First-principles data

| formula | symmetry | system | theory | remark | result |
|---|---|---|---|---|---|
| Ni2CuIn | I4/mmm | - | DFT (PBEsol) | - | elastic Debye temperature 357.8 K |
| (001) ordered Ta<sub>0.25</sub>Nb<sub>0.75</sub>O<sub>2</sub> surface | No. 71 | 3.5 Å thick film | DFT (PBEsol) | - | density of states within about 0.2 eV of the Fermi level 0.609 states/eV per atom |
| La<sub>3</sub>NiCu<sub>3</sub> intermetallic | No. 12 | (100) face, 10.0 Å thick film | DFT (PBEsol) | - | surface energy 1.19 J/m2 |
| ScIrGa2 | Cmcm | - | DFT (PBEsol) | - | density of states within about 0.2 eV of the Fermi level 0.604 states/eV per atom; shear modulus (Hill average) 34.99 GPa; Young's modulus (Hill average) 96.39 GPa; Poisson's ratio (Hill average) 0.377; longitudinal speed of sound in a polycrystal 4.320 km/s; transverse speed of sound in a polycrystal 1.917 km/s |
| Sn<sub>2</sub>W<sub>2</sub>TeS<sub>7</sub> | No. 1 | - | r²SCAN+rVV10 | - | formation energy -0.37 eV/atom |
| La<sub>2</sub>PTe | No. 166 | I dopant on a Te site, 1/7 substitution | vdW-DF3-opt2 | - | density of states within about 0.4 eV of the Fermi level 0.418 states/eV per atom |
| CoNiCu<sub>3</sub> intermetallic | No. 160 | (11-20) face, 6.2 Å thick film | HSE06 hybrid DFT | - | calculated band gap 0.00 eV |
| TlSe-type InGaTe2 | I4/mcm | C substituting for Ga, 1 in 8 | HSE06 hybrid DFT | - | calculated gap between filled and empty levels 0.000 eV |
| ScRuGa intermetallic | No. 189 | neutral antisite Sc on the Ru sublattice, 27 atoms per supercell | DFT-LDA | - | density of states within about 0.4 eV of the Fermi level 0.615 states/eV per atom |
| LiNaCO<sub>3</sub> | No. 189 | - | HSE06 hybrid DFT | - | calculated widest gap near the Fermi level 6.212 eV; calculated gap between filled and empty levels 6.212 eV |
| ScNi<sub>8</sub>Au<sub>3</sub> intermetallic | No. 160 | neutral Ni vacancy (site 1 of 4), 36 atoms per supercell | DFT (PBEsol) | - | density of states within about 0.4 eV of the Fermi level 1.185 states/eV per atom; spin polarisation near the Fermi level -6.80 %; net spin moment of the cell 1.81 μB; largest spin moment on one atom 0.279 μB |
| Bi2Se3O10 | C2/c | Br substituting for Se (4-fold site), 1 in 6 | SevenNet-0 (machine-learned potential) | doubtful: it relaxed to a cell whose proportions differ from the given one's by over 8% | substitution energy 4.14 eV |
| TiRhAs (titanium rhodium arsenide) | No. 157 | W dopant on a Ti site, 1/9 substitution | r2SCAN meta-GGA | - | lattice constant a 6.470 Å; lattice constant c 3.711 Å; mean distance from the doped site to its 11 nearest neighbours 2.831 Å; change in volume per atom -0.073 % |
| Mg<sub>2</sub>CdZn<sub>2</sub>Se<sub>5</sub> (magnesium cadmium zinc selenide) | No. 44 | (100) face, 8.2 Å thick film | DFT (PBEsol) | - | surface energy 0.41 J/m2 |
| TiSnTe<sub>4</sub> (titanium tin telluride) | No. 36 | - | HSE06 hybrid DFT | doubtful: it includes the strain energy of another functional's geometry | formation energy -0.47 eV/atom |
| CdTlF<sub>2</sub>Br | No. 99 | free-standing 2D crystal, 1-layer | HSE06 hybrid DFT | - | calculated band gap 1.57 eV |
| Au<sub>4</sub>AgCu<sub>2</sub> intermetallic | No. 55 | - | HSE06 hybrid DFT | - | density of states within about 0.4 eV of the Fermi level 0.252 states/eV per atom |
| SeO<sub>2</sub> | No. 26 | - | HSE03 | - | calculated widest gap near the Fermi level 4.496 eV; calculated gap between filled and empty levels 4.496 eV |
| Ta<sub>2</sub>WC<sub>3</sub> (tantalum tungsten carbide) | No. 139 | - | MACE-MPA-0 (machine-learned potential) | - | shear modulus (Hill average) 189.7 GPa; Young's modulus (Hill average) 491.4 GPa; elastic constant C11 649.7 GPa; elastic constant C12 326.9 GPa; elastic constant C13 224.4 GPa; elastic constant C33 746.0 GPa |
| Sn<sub>4</sub>GeS<sub>5</sub>Se<sub>5</sub> | No. 8 | free-standing 2D crystal, 1-layer | HSE06+D3 | doubtful | ionization energy 6.81 eV |
| KScTi<sub>2</sub>O<sub>6</sub> (potassium scandium titanium oxide) | No. 15 | (001) face, 5.9 Å thick film | HSE06 hybrid DFT | - | calculated smallest direct gap 5.281 eV |
| Cs2SiH6 | P-3m1 | (11-20) surface, 8.6 Å film | DFT (PBEsol) | - | surface energy 0.34 J/m2 |
| CsKCd<sub>2</sub>Sb<sub>2</sub> (cesium potassium cadmium antimonide) | No. 164 | (11-20) face, 7.2 Å thick film | HSE06 hybrid DFT | - | calculated smallest direct gap 1.060 eV |
| GdCu<sub>2</sub>Si<sub>2</sub> (gadolinium copper silicide) | No. 139 | (100) face, 7.9 Å thick film | r2SCAN meta-GGA | doubtful | density of states within about 0.2 eV of the Fermi level 0.455 states/eV per atom |